Calculated properties

bare Ru(0001) slab, reaction C3H8ClSi* → CH2* + C2H6ClSi* at a full inhibitor layer of chlorotrimethylsilane (bound by SiMe3Cl → SiC3H8Cl* + ½ H2; 2.5 per nm²), 1.57 nm² cell; RPBE//r2SCAN+rVV10 (remark: r2SCAN+rVV10 missed its lab check on layers' densities and losses; some of the layer's molecules broke further as it was packed); activation energy 0.10 eV
amorphous HfO2 with 6.7 OH per 100 Å² of surface, reaction MoOCl4 → MoOCl4* (in which the surface's O-H bond parts), 1.19 nm² cell; rev-vdW-DF2//r2SCAN+rVV10 (remark: r2SCAN+rVV10 missed its lab check on barriers; a structure isn't fully relaxed; includes a rearrangement of the surface; its electronic state is in doubt; one patch of a glass that a learned potential made; other bonds change too); activation barrier relative to the adsorbed state 1.61 eV
amorphous SiO2 with 4.1 OH per 100 Å² of surface, reaction O-[C3H9Si]* + Al(iBu)3 → O-Al(iBu)2* + [C3H9Si]iBu (Al(iBu)3 = triisobutylaluminium) at a full inhibitor layer of (dimethylamino)trimethylsilane (bound by SiMe3(NMe2) + H* → SiC3H9* + C2H7N; 2.8 per nm²), 1.45 nm² cell, gas at 10 Pa; transition-state theory on rev-vdW-DF2//r2SCAN+rVV10 (remark: not checked against measurements; from a constrained structure, not a true saddle; one patch of a glass that a learned potential made; the slab has a lower form; with estimated vibrations); lg(k/s⁻¹) for the reaction starting from the adsorbed state, 250 °C -10.7
bare W(110) slab, reaction Ta(NMe2)5 → Ta(NMe2)4* + NMe2* (Ta(NMe2)5 = pentakis(dimethylamido)tantalum) at a full inhibitor layer of butanethiol (bound by BuSH → C4H9S* + ½ H2; 6.1 per nm²), less one molecule per cell,, 1.48 nm² cell, gas at 10 Pa; transition-state theory on rev-vdW-DF2//r2SCAN+rVV10 (remark: not checked against measurements; from a constrained structure, not a true saddle; the final products' energy is unknown; the inhibitors move aside, over an unknown barrier; the reference layer relaxed to a lower form; with estimated vibrations); log10 of the net rate per site in s⁻¹ at 150 °C, for this reaction in the absence of competing ones -95.9; log10 of the net rate per site in s⁻¹ at 250 °C, for this reaction in the absence of competing ones -78.7; log10 of the net rate per site in s⁻¹ at 350 °C, for this reaction in the absence of competing ones -67.1
clean (100)-oriented TiN surface, reaction [C2H5S2]* + Ru(tmm)(CO)3 → [C2H5S2]Ru(tmm)(CO)2* + CO (Ru(tmm)(CO)3 = tricarbonyl(trimethylenemethane)ruthenium) at a full inhibitor layer of 1,2-ethanedithiol (bound by ethanedithiol → C2H5S2* + ½ H2; 3.4 per nm²), 1.78 nm² cell; r2SCAN+rVV10 (remark: an unconfirmed saddle; its electronic state is in doubt; the reference layer relaxed to a lower form); Bader charge of the reacting S atom at the transition state -0.51 e; Bader charge of the reacting Ru atom at the transition state 0.83 e; Bader charge of the reacting C atom at the transition state 1.15 e
bare Cu(111), reaction [C8H17O3P]H* + HfCp(NMe2)3 → [C8H17O3P]Hf(C5H5)(NMe2)2* + HNMe2 (HfCp(NMe2)3 = (cyclopentadienyl)tris(dimethylamido)hafnium) at a full inhibitor layer of octylphosphonic acid (bound by OctPO3H2 → PC8H18O3* + ½ H2; 5.4 per nm²), less one molecule per cell,, 1.48 nm² cell, gas at 10 Pa; transition-state theory on optB88-vdW//r2SCAN+rVV10 (remark: not checked against measurements; a structure isn't fully relaxed; from a constrained structure, not a true saddle; the final products' energy is unknown; the reference layer relaxed to a lower form; the top may be a constrained point on the way into the layer; with estimated vibrations); log10 of the net rate per site in s⁻¹ at 150 °C, for this reaction in the absence of competing ones -42.6; log10 of the net rate per site in s⁻¹ at 250 °C, for this reaction in the absence of competing ones -35.0; log10 of the net rate per site in s⁻¹ at 350 °C, for this reaction in the absence of competing ones -29.8